{"formula": "half-Heusler RhTiSb", "xc": "r2SCAN meta-GGA", "remark": "signs depend on the cell's orientation", "piezoelectric coefficient e14 [C m⁻²]": -0.91}
{"formula": "TiSc2Ag2S6", "sg": "P-31m", "xc": "r2SCAN meta-GGA", "band center of the strongest IR absorption [cm-1]": 174, "integrated intensity of the strongest infrared absorption band [km/mol]": 5115, "total infrared intensity [km/mol]": 9956, "wavenumber of the highest-lying longitudinal polar phonon [cm-1]": 384}
{"formula": "YRuSi", "sg": "Pnma", "xc": "r2SCAN meta-GGA", "RMS atomic displacement (Si, a axis, 298 K) [Å]": 0.069, "rms vibrational amplitude of Si in the b direction at 298 K [Å]": 0.071, "u_rms,∥c(Si, 298 K) [Å]": 0.084}
{"formula": "Pt4Zr2HfSb4", "sg": "I-42m", "case": "electrons", "xc": "HSE06+SOC", "Seebeck coefficient S at T = 600 K and doping concentration 1e+18 cm⁻³ [μV/K]": -475, "Seebeck coefficient S at T = 600 K and doping concentration 1e+19 cm⁻³ [μV/K]": -284, "Seebeck coefficient S at T = 600 K and doping concentration 1e+20 cm⁻³ [μV/K]": -145, "Seebeck coefficient S at T = 600 K and doping concentration 1e+21 cm⁻³ [μV/K]": -92}